Computed values

the gas-phase ligand-exchange reaction RuCl2(CO)3 + Al(CH3)3 → Ru(CH3)Cl(CO)3 + Al(CH3)2Cl was studied in transition-state theory with Eckart tunneling on ωB97M-V//ωB97X-D3(BJ) (ωB97X-V for some structures) (remark: not checked against measurements; in ωB97M-V at 300 °C it's limited by collisions, so only an upper bound; overstated, as the saddle lies below the reactants; the pair may be trapped as a complex), where its log₁₀ of the rate coefficient in cm³ molecule⁻¹ s⁻¹ at 100 °C in the high-pressure limit equals -9.5, its log₁₀ of the rate coefficient in cm³ molecule⁻¹ s⁻¹ at 200 °C in the high-pressure limit equals -9.5, its log₁₀ of the rate coefficient in cm³ molecule⁻¹ s⁻¹ at 300 °C in the high-pressure limit equals -9.4 and its log₁₀ of the rate coefficient in cm³ molecule⁻¹ s⁻¹ at 400 °C in the high-pressure limit equals -9.4.
Within transition-state theory with Eckart tunneling on ωB97M-V//ωB97X-D3(BJ), the gas-phase reaction Sn(N(CH3)2)4 + Al(CH3)3 → Sn(N(CH3)2)3(CH3) + Al(N(CH3)2)(CH3)2 (remark: not checked against measurements; overstated, as the saddle lies below the reactants) is found to have a log₁₀ of the rate coefficient in cm³ molecule⁻¹ s⁻¹ at 100 °C in the high-pressure limit of -9.6, a log₁₀ of the rate coefficient in cm³ molecule⁻¹ s⁻¹ at 200 °C in the high-pressure limit of -10.3, a log₁₀ of the rate coefficient in cm³ molecule⁻¹ s⁻¹ at 300 °C in the high-pressure limit of -11.1 and a log₁₀ of the rate coefficient in cm³ molecule⁻¹ s⁻¹ at 400 °C in the high-pressure limit of -11.7.
Within transition-state theory with Eckart tunneling on PW6B95-D3(BJ)//ωB97X-D3(BJ), Al(CH3)(OH)2 + H2O → Al(OH)3 + CH4 (gas-phase protonolysis) (remark: the same calculation in ωB97M-V missed its lab check on rates) is found to have a log₁₀ of the rate coefficient in cm³ molecule⁻¹ s⁻¹ at 100 °C in the high-pressure limit of -13.8, a log₁₀ of the rate coefficient in cm³ molecule⁻¹ s⁻¹ at 200 °C in the high-pressure limit of -13.7, a log₁₀ of the rate coefficient in cm³ molecule⁻¹ s⁻¹ at 300 °C in the high-pressure limit of -13.7 and a log₁₀ of the rate coefficient in cm³ molecule⁻¹ s⁻¹ at 400 °C in the high-pressure limit of -13.6.
Within transition-state theory with Eckart tunneling on CCSD(T)//ωB97X-D3(BJ), the gas-phase protolysis SnCl3F + HF → SnCl2F2 + HCl (remark: the same calculation in ωB97M-V missed its lab check on rates; its basis overbinds saddles with such heavy atoms, so the barrier is probably too low) is found to have a log₁₀ of the rate coefficient in cm³ molecule⁻¹ s⁻¹ at 100 °C in the high-pressure limit of -22.1, a log₁₀ of the rate coefficient in cm³ molecule⁻¹ s⁻¹ at 200 °C in the high-pressure limit of -20.2, a log₁₀ of the rate coefficient in cm³ molecule⁻¹ s⁻¹ at 300 °C in the high-pressure limit of -19.0 and a log₁₀ of the rate coefficient in cm³ molecule⁻¹ s⁻¹ at 400 °C in the high-pressure limit of -18.1.